Simulation summary

Lu₃Pt (space group Pnma) by r2SCAN meta-GGA → DOS at E_F with SOC 0.98 per eV per atom, E_coh with spin-orbit coupling 5.19 eV per atom
Sc₃Au₂Zn₂ (space group Cmmm) by r2SCAN meta-GGA → DOS at E_F with SOC 0.81 per eV per atom
Fe₂Pd₄Pt₃ (space group C2/m) by r2SCAN meta-GGA → DOS at E_F with SOC 0.79 per eV per atom
Sr₂MgGa₄Sn₃ (space group P-4m2) by r2SCAN meta-GGA → DOS at E_F with SOC 0.31 per eV per atom
CaIr₄Bi₁₂ (space group Im-3) by r2SCAN+rVV10 → DOS at E_F with SOC 0.26 per eV per atom
SrLa₂MgIr (space group P4/mmm) by r2SCAN meta-GGA → DOS at E_F with SOC 0.52 per eV per atom
BaPt₂Al₅ (space group Immm) by r2SCAN meta-GGA → DOS at E_F with SOC 0.29 per eV per atom
Ta₃W₁₃ (space group Amm2) by r2SCAN meta-GGA → DOS at E_F with SOC 0.32 per eV per atom, E_coh with spin-orbit coupling 7.66 eV per atom
Y₆BiP₂S₃ (space group C2/m) by r2SCAN meta-GGA → DOS at E_F with SOC 0.33 per eV per atom
La3Pt4P4 (space group Immm) by r2SCAN meta-GGA → DOS at E_F with SOC 0.35 per eV per atom, E_coh with spin-orbit coupling 5.45 eV per atom
Sr2IrPdAl4 (space group Amm2) by r2SCAN meta-GGA → DOS at E_F with SOC 0.45 per eV per atom
Sn₃GeSe₄ (space group P2/c) by r2SCAN+rVV10 → DOS at E_F with SOC 0.005 per eV per atom
YPt₂Al (space group P6₃/mmc) by r2SCAN meta-GGA → DOS at E_F with SOC 0.49 per eV per atom, E_coh with spin-orbit coupling 5.73 eV per atom
Ca₂Ir₅SnSi₂ (space group P4/mbm) by r2SCAN meta-GGA → DOS at E_F with SOC 0.23 per eV per atom
CaScBi (space group I4/mmm) by r2SCAN+rVV10 → DOS at E_F with SOC 0.46 per eV per atom
ZrTiPt₆ (space group P6₃/mmc) by r2SCAN meta-GGA → DOS at E_F with SOC 0.12 per eV per atom, E_coh with spin-orbit coupling 6.11 eV per atom
La₂Cu₄AuGe₃ (space group P-4m2) by r2SCAN meta-GGA → DOS at E_F with SOC 0.39 per eV per atom
Hf₂PtAu₃ (space group P4mm) by r2SCAN meta-GGA → DOS at E_F with SOC 0.22 per eV per atom
Mg₅Sn₂ (space group Ibam) by r2SCAN meta-GGA → DOS at E_F with SOC 0.36 per eV per atom
LiSn₂SbTe₄ (space group P2/m) by r2SCAN+rVV10 → DOS at E_F with SOC 0.11 per eV per atom
HfCo3B (space group Pm-3m) by r2SCAN meta-GGA → DOS at E_F with SOC 0.25 per eV per atom, E_coh with spin-orbit coupling 5.53 eV per atom
Ba2Pt2Ag (space group Immm) by r2SCAN meta-GGA → DOS at E_F with SOC 0.35 per eV per atom
Sc5PtAl4 (space group P4/mmm) by r2SCAN meta-GGA → DOS at E_F with SOC 0.38 per eV per atom, E_coh with spin-orbit coupling 4.60 eV per atom
HfPtZn₂ (space group Cmcm) by r2SCAN meta-GGA → DOS at E_F with SOC 0.27 per eV per atom, E_coh with spin-orbit coupling 4.20 eV per atom